Calculated properties

crystal, theory, remark, result
Ir substituting for one Rh atom at a depth of 4.3 Å in Al/Rh-terminated RhAl(110), rev-vdW-DF2, "run without spin, though it may be magnetic", h_Ir above the clean-surface top atomic plane -4.33 angstrom; shift of Ir from its lattice site 0.00 angstrom; minimum Ir–Al interatomic distance 2.59 angstrom; minimum Ir–Rh interatomic distance 2.97 angstrom; Bader charge of the iridium atom -2.44 e; maximal displacement magnitude among host atoms 0.01 angstrom
Ir in place of one Ru atom 3.9 Å below the stepped Ru(10-15) surface, rev-vdW-DF2, -, h_Ir above the clean-surface top atomic plane -3.88 angstrom; shift of Ir from its lattice site 0.00 angstrom; minimum Ir–Ru interatomic distance 2.65 angstrom; Bader charge of the iridium atom -0.35 e; maximal displacement magnitude among host atoms 0.02 angstrom